DFT results

[one-shot HSE06 on r2SCAN+rVV10 orbitals and geometries] a free-standing (-101) film of 8 cation layers cut from monoclinic (P21/c) Hf0.5Zr0.5O2, Hf and Zr in alternate planes, with 2 × (O replaced by 2 F) on each face per 35 Å² cell (remark: not checked against measurements): surface formation energy (mean of both faces, relative to the crystal and free HF and H2O at 0 K) = -0.54 J m⁻², energy measured from bulk monoclinic (P21/c) and reservoirs of free HF and H2O at 0 K = -147.2 meV per cation, formation energy of the F-substituted slab from the clean slab and HF with loss of H2O, per O replaced by 2 F (negative if favourable) = -2.135 eV, ionisation energy change ΔIE from the bare film (bulk band-edge reference, two-face average) = 2.50 eV
[LDA on r2SCAN+rVV10 geometries] slab model of the monoclinic ZrO2 (010) surface (P21/c, free-standing, 2 cation layers), before adsorption (remark: not checked against measurements; it may have no barrier to the lower form; only metastable): surface formation energy (mean of both faces) = 2.25 J m⁻², relative energy with the bulk monoclinic (P21/c) phase set to zero = 1880.8 meV per cation, absolute value of the vacuum-level discontinuity across the film = 0.06 eV
[r2SCAN on r2SCAN+rVV10 geometries] isolated slab with 6 metal-atom layers built from bulk P42/nmc HfO2 in the (001) orientation, hkl relative to a 3.6 Å × 3.6 Å × 5.2 Å cell, unpassivated (remark: not checked against measurements): surface formation energy (mean of both faces) = 1.49 J m⁻², relative energy with the bulk monoclinic (P21/c) phase set to zero = 540.4 meV per cation, energy of the uncleaved crystal above the bulk monoclinic phase (space group P21/c) = 147.5 meV per cation, absolute value of the vacuum-level discontinuity across the film = 0.00 eV
[optB88-vdW//rev-vdW-DF2] HfSi [Pnma], (111) surface, outer planes as cut: Si/Hf/Hf/Si at depths of 0.0/0.3/0.6/0.9 Å, axes: 6.9 × 3.8 × 5.2 Å (remark: not checked against measurements): surface formation energy = 2.23 J m⁻²
[r2SCAN+rVV10//rev-vdW-DF2] tetragonal Mo5Si3 (molybdenum silicide) [I4/mcm], (101) face, outer planes as cut: Si/Mo/MoSi/Mo at depths of 0.0/0.3/0.4/0.5 Å, axes: 9.7 × 9.7 × 4.9 Å (remark: not checked against measurements): surface formation energy (at mid-range chemical potentials) = 2.77 J m⁻²